Simulation summary

r2SCAN run on a-InGaZnO₄ obtained at a quenching rate of 270 K ps⁻¹, O atom (bonded to 2 In and 2 Zn; 3.63 Å from the defect) at an O vacancy (charge 0; the missing O was bonded to 2 In, 1 Ga and 1 Zn; nearest metals Ga at 1.5 Å, Zn at 2.2 Å, In at 2.3 Å, In at 2.8 Å and Ga at 3.3 Å) (remark: not checked against measurements; a learned potential made the glass; with the core hole its sign may differ) finished: initial-state O 1s binding energy relative to the average for oxygen in the defect-free film = 0.09 eV, initial-state O 1s core-level shift (CLS) from the same atom's binding energy in the pristine structure = -0.04 eV